At the LDA+SOC level, CdSiTe2 (space group P-6m2) (on the lattice of CdSiSe2) (remark: doubtful) shows a density of states within about 0.2 eV of the Fermi level of 0.137 states/eV per atom.

According to LAK, Si4GeC3 (space group P-43m) (+1% uniaxial strain along [111], other dimensions held) (remark: doubtful) has a density of states within about 0.2 eV of the Fermi level of 0.081 states/eV per atom.